With HSE06, we obtain for a Br-on-Cl substitution (BrCl) in SrO6Cl2 (Fdd2, orthorhombic) (sublattice concentration 1/8) (remark: doubtful: it includes the strain energy of another functional's geometry) a substitution energy of 0.66 eV.
Calculations on Sb substituting for Se (next to 1 In) in YInSe3 (P3m1) (1 in 27) with N12 (remark: doubtful: it includes the strain energy of another functional's geometry) yield a substitution energy of 2.59 eV.
With r²SCAN, we obtain for Mn substituting for Ir in NbIr (P4/mmm) (1 in 16) a substitution energy of 1.19 eV.
With r²SCAN, we obtain for an Al-on-Si substitution (AlSi) in CeSi2 (I4_1/amd, tetragonal) (sublattice concentration 1/20) a substitution energy of 0.18 eV.
With r2SCAN+D3(BJ), we obtain for Ge substituting for Au in L12 AuCu3 (Pm-3m) (1 in 8) a substitution energy of 0.32 eV.
With r²SCAN, we obtain for an As-on-Se substitution (AsSe) in Be4SeTe3 (P-4m2, tetragonal) (sublattice concentration 1/8) a substitution energy of 2.10 eV.
With optB88-vdW, we obtain for a Zn-on-Mg substitution (ZnMg) (next to 3 Mg, 1 Pd and 3 Rh) in Mg6Rh2Pd (P-3m1, trigonal) (sublattice concentration 1/24) (remark: doubtful: it includes the strain energy of another functional's geometry) a substitution energy of -0.07 eV.
With LDA, we obtain for a Cl-on-O substitution (ClO) (3-fold site) in Na2BiSbO4 (C2, monoclinic) (sublattice concentration 1/16) (remark: doubtful: it includes the strain energy of another functional's geometry) a substitution energy of 2.09 eV.
With PBEsol, we obtain for As substituting for Te (next to 3 Cd and 1 Mg) in Mg3Cd3S4Te2 (P3m1) (1 in 8) a substitution energy of 0.96 eV.
Calculations on a Mg-on-In substitution (MgIn) in Heusler HfAu2In (sublattice concentration 1/8) with r²SCAN (remark: doubtful) yield a substitution energy of -1.05 eV.
Calculations on a Si-on-Bi substitution (SiBi) (6-fold site) in triclinic BiNbO4 (sublattice concentration 1/4) with r²SCAN yield a substitution energy of -0.86 eV.
Calculations on an As-on-S substitution (AsS) in LaAuSTe (Pbcm, orthorhombic) (sublattice concentration 1/8) with HSE06 (remark: doubtful: it includes the strain energy of another functional's geometry) yield a substitution energy of 2.27 eV.
Calculations on a Nb-on-Pd substitution (Nb(Pd)) in A15 V3Pd (sublattice concentration 1/8) with HSE06 yield a substitution energy of 0.32 eV.
Calculations on W on a lattice site (WAg) in 3C-Ag (sublattice concentration 1/27) with MACE-MPA-0 (machine-learned potential) yield a substitution energy of 3.43 eV.
Calculations on Mg substituting for In (site 2 of 4) in In4Al4P3As5 (Cm) (1 in 8) with HSE06 (remark: doubtful: it includes the strain energy of another functional's geometry) yield a substitution energy of 0.35 eV.
With OFR2, we obtain for a Pb-on-Sb substitution (PbSb) in Sc4SbS3 (P6_3/mmc, hexagonal) (sublattice concentration 1/6) (remark: doubtful: it includes the strain energy of another functional's geometry) a substitution energy of 1.29 eV.
With r²SCAN, we obtain for a P-on-C substitution (PC) (site 2 of 2) in Si4C3Ge (Pmm2, orthorhombic) (sublattice concentration 1/12) a substitution energy of 0.81 eV.
With r2SCAN+D3(BJ), we obtain for Al substituting for Si in V3Mo3Si2 (R32) (1 in 8) a substitution energy of 1.05 eV.
With HSE06, we obtain for a Ga-on-Sn substitution (GaSn) in Pb8Sn2S5Se5 (P-1, triclinic) (sublattice concentration 1/4) (remark: doubtful: it includes the strain energy of another functional's geometry) a substitution energy of 0.63 eV.
With HSE06, we obtain for a Sr-on-Ca substitution (SrCa) in Ca2RhAgN (P4/mmm, tetragonal) (sublattice concentration 1/12) a substitution energy of 0.26 eV.
Calculations on an Au-on-Pd substitution (AuPd) in TaPd2 (Immm, orthorhombic) (sublattice concentration 1/18) with r²SCAN yield a substitution energy of 0.35 eV.
Calculations on an As-on-Pt substitution (AsPt) in Pt2In3 (P-3m1, trigonal) (sublattice concentration 1/12) with HSE06 (remark: doubtful: it includes the strain energy of another functional's geometry) yield a substitution energy of 2.49 eV.
Calculations on a Fe-on-Mo substitution (FeMo) (site 1 of 3) in Mo2STe3 (P-6m2, hexagonal) (sublattice concentration 1/12) with rVV10 yield a substitution energy of 2.37 eV.
With r²SCAN, we obtain for Ge substituting for P in Al6N5P (P31m) (1 in 6) a substitution energy of 3.92 eV.